Simulation summary

With DD-PBE0 on HSE06 geometries, we obtain for substitutional technetium (TcSi) in Si (charge +1, spin 1, about Td symmetry, nucleus: Si with 4 Si at 2.35 to 2.37 Å, 3.89 Å from the atom with the most spin, mean of 12 alike) (remark: not fully relaxed; the isotropic part lacks core polarization) an isotropic HFCC of ²⁹Si of -10.3 MHz and an axial spin-dipolar term b of the ²⁹Si A-tensor (A∥ = a_iso + 2b) of -1.59 MHz. Calculations on Al on Si's site next to interstitial F in α-quartz SiO2 (P3221) (charge -1, spin 1/2, about C1 symmetry, nucleus: Si with 4 O at 1.59 to 1.62 Å, 3.14 Å from the atom with the most spin) with r²SCAN on HSE06 geometries (remark: the isotropic part lacks core polarization) yield an isotropic HFCC of ²⁹Si of 0.64 MHz and an axial spin-dipolar term b of the ²⁹Si A-tensor (A∥ = a_iso + 2b) of -0.51 MHz. With HSE06 hybrid DFT, we obtain for chlorine substituting for carbon adjacent to a vacant silicon site (ClC–VSi) in 4H-CSi (4H polytype, charge +1, spin 1, on the hexagonal site of Si and the quasi-cubic site of C, about Cs symmetry, nucleus: Si with 4 C at 1.83 to 1.91 Å, 3.18 Å from the atom with the most spin, mean of 2 alike) (remark: the isotropic part lacks core polarization) an isotropic HFCC of ²⁹Si of 10.2 MHz and an axial spin-dipolar term b of the ²⁹Si A-tensor (A∥ = a_iso + 2b) of -0.22 MHz. Calculations on oxygen in an interstitial position (O_i) in β-N4Si3 (P6_3/m) (charge -1, spin 1/2, about Cs symmetry, nucleus: Si with 4 N at 1.72 to 1.74 Å, 2.82 Å from the atom with the most spin, mean of 2 alike) with DD-PBE0 on HSE06 geometries (remark: this charge is never the stable one; the isotropic part lacks core polarization) yield an isotropic HFCC of ²⁹Si of 2.46 MHz and an axial spin-dipolar term b of the ²⁹Si A-tensor (A∥ = a_iso + 2b) of -0.82 MHz.